Calculated properties

Formula  Space group  Case  Functional  Remark  Result
tetragonal Cd4 Cu1 Pd5  No. 123  -  PET-OMat-S (machine-learned potential)  -  V/N 16.7 Å^3/atom
orthorhombic Ba1 N3 Ru1  No. 26  -  mBEEF  -  V/N 18.9 Å^3/atom
CdRhF6  P-31c  -  r²SCAN  -  highest spin magnetic moment among all atomic sites 0.743 μB
hexagonal Pd5 Pt1  No. 189  in the PtAg5 lattice  BEEF-vdW  -  N(E) within ~0.2 eV of EF 2.971 states/eV per atom
trigonal Nb1 O6 Si2  No. 162  ε_[0001] = -0.75%, uniaxial  SCAN+rVV10  -  V/N 9.0 Å^3/atom
SbInO3  Pnma  -  vdW-DF-cx  doubtful: it includes the strain energy of another functional's geometry  E_form -1.50 eV/atom
tetragonal Ag3 Pt4 W1  No. 139  -  EAM (force field)  without LO-TO splitting  highest-frequency Γ mode without LO–TO splitting 198 cm^-1
ScMn3S4  R-3m  -  AM05  -  N(E) within ~0.4 eV of EF 0.454 states/eV per atom; highest spin magnetic moment among all atomic sites 3.950 μB
rhombohedral Ag3 Se1 Ta1 Te3  No. 160  -  PET-OMat-S (machine-learned potential)  -  Voigt–Reuss–Hill shear modulus 15.50 GPa; Young's modulus (Voigt–Reuss–Hill average) 41.53 GPa; single-crystal elastic constant C11 54.57 GPa; single-crystal elastic constant C12 23.68 GPa; single-crystal elastic constant C13 33.86 GPa; single-crystal elastic constant C33 134.6 GPa
orthorhombic Al2 Cu1 Pt1  No. 44  -  r²SCAN  -  N(E) within ~0.2 eV of EF 0.341 states/eV per atom; ⟨vF⟩ 7.670 10⁵ m/s
tetragonal La4 P1 Se3  No. 139  under biaxial strain of +1.5% in the (001) plane  HSE06  -  theoretical band gap Eg 0.00 eV
tetragonal Ag1 Ba1 Ga3  No. 107  shear strain of +2.25% between the [001] and [100] directions  TM  -  N(E) within ~0.2 eV of EF 0.422 states/eV per atom; energy relative to the unstrained structure 1.387 meV per atom; τ_shear 1.068 GPa
CuAlF4  P-43m  -  PBEsol  -  wavenumber of the lowest-lying optical phonon at the Brillouin zone centre (negative if imaginary) 61.21 cm^-1
cubic Y1 Zn1  No. 221  in the MgY lattice  PBEsol  -  average distance from each atom to its closest neighbor 3.254 Å; average of the 8 shortest interatomic distances from the Zn site 3.254 Å
cubic In1 Pd3  No. 221  -  r2SCAN-L  -  N(E) within ~0.2 eV of EF 0.795 states/eV per atom; ⟨vF⟩ 3.471 10⁵ m/s
rhombohedral Cu1 La1 O3  No. 167  under biaxial strain of +0.5% in the (0001) plane  SevenNet-0 (machine-learned potential)  -  energy relative to the unstrained structure 0.417 meV per atom; direction-averaged in-plane stress σip (positive for tension) 1.133 GPa